{"compound": "Si", "system": "Ni at a substitutional site (NiSi), charge +1, spin 1/2, about C3v symmetry, nucleus: Si with 4 Si at 2.35 to 2.37 Å, 3.92 Å from the atom with the most spin, mean of 3 alike", "method": "HSE06 hybrid DFT", "remark": "sensitive to the k-mesh; the isotropic part lacks core polarization", "A_iso(²⁹Si) [MHz]": -16.6, "b(²⁹Si) (A∥ = a + 2b) [MHz]": -4.93}